DFT results

Formula, Symmetry, System, Functional, a_iso(¹⁴N) [MHz], Dipolar hyperfine coupling T of ¹⁴N (A∥ = A_iso + 2T) [MHz], ¹⁴N NQCC [MHz], Atomic spin population (Voronoi partitioning) [electrons]
wurtzite AlN, P63mc, "Zr on Al's site next to a vacancy of N, charge -1, spin 1/2, about Cs symmetry, nucleus: N with 4 Al at 1.85 to 1.94 Å, 3.71 Å from the atom with the most spin, mean of 2 alike", PBEsol on HSE06 geometries, 2.20, 0.54, -0.12, 0.009
cubic BN, -, "complex formed by N-site O and a B vacancy defect (O_N–Vac_B), charge 0, spin 1, about C3v symmetry, nucleus: N with 4 B at 1.56 to 1.58 Å, 2.46 Å from the atom with the most spin, mean of 6 alike", PBEsol on HSE06 geometries, 2.68, 1.22, 0.21, 0.039